DFT results

When the (210) Co2HfGe surface in Fm-3m, No. 225 is calculated with r²SCAN, the work function is 3.94 eV.

We ran r²SCAN on the (120) Ni4GaGe surface in Pmn2_1, No. 31 (no spin) and found that its work function is 4.84 eV.

We ran r²SCAN on the (11-22) Nb2Co3Al surface in P6_3/mmc, No. 194 and found that its work function is 4.32 eV.

When the (310) surface of Li4YbMg4 in I4/mmm is calculated with r²SCAN, the work function is 2.94 eV.

We ran r²SCAN on the (121) VCo2B4 surface in Immm, No. 71 (no spin) and found that its work function is 5.04 eV.

When the (111) LiNiIn2 surface in Fm-3m, No. 225 (no spin) is calculated with r²SCAN+rVV10, the work function is 3.47 eV.

When the (11-20) surface of Mg2Ni3Cu in R-3m (no spin) is calculated with r²SCAN, the work function is 4.13 eV.

We ran r²SCAN on the (11-26) Pt2Bi3 surface in R-3, No. 148 and found that its work function is 4.29 eV.

When the (0001) AgRh2O4 surface in R-3m, No. 166 is calculated with r²SCAN+rVV10, the work function is 7.03 eV.

When the (001) W5Ge2 surface in I4/mmm, No. 139 is calculated with r²SCAN, the work function is 4.55 eV.

We ran r²SCAN on the (001) surface of Zr4Mo3C2N2 in I4/mmm and found that its work function is 2.44 eV.

We ran r²SCAN on the (110) Mn3Cu surface in P4/nmm, No. 129 and found that its work function is 4.46 eV.

When the (221) surface of PdSn2 in Cmce is calculated with r²SCAN, the work function is 4.43 eV.

When the (001) surface of Ta4Co3Au2 in I4/mmm is calculated with r²SCAN, the work function is 4.43 eV.

We ran r²SCAN on the (110) ordered Hf0.5Ti0.5Si2 surface in Amm2, No. 38 and found that its work function is 4.20 eV.

We ran r²SCAN on the (201) NaTaPd6 surface in P4/mmm, No. 123 and found that its work function is 4.19 eV.